Calculated properties

CsLuCuSe3 in P21/m
functional: r²SCAN+rVV10
formation energy: -1.36 eV/atom